Calculated properties

HSE03 run on AlGaIn₂Sb₄ in P3m1, (0001) biaxial strain, ε = +1.2% (remark: doubtful: the step to a band edge, which was taken from another method's bands, may not hold here) finished: calculated E_gap = 0.00 eV
HSE06 run on GeSb₄SnTe₈, atomically thin sheet, +0.8% in-plane uniaxial strain perpendicular to the shortest lattice vector (remark: doubtful: the k-points may have missed a band edge, or a crossing of bands) finished: calculated E_gap = 0.32 eV
WC run on PtCu3 in Pm-3m (remark: doubtful) finished: average Fermi velocity = 5.214 10⁵ m/s
PET-MAD-S 1.6 (machine-learned potential) run on C₃Nb₂Ta in R32 finished: lowest optical phonon frequency at Γ (imaginary shown as negative) = 153.5 cm-1